monoclinic In<sub>2</sub>Al<sub>2</sub>SbAs<sub>3</sub> (space group Cm) | SCAN+rVV10 | E<sub>f</sub>: -0.35 eV per atom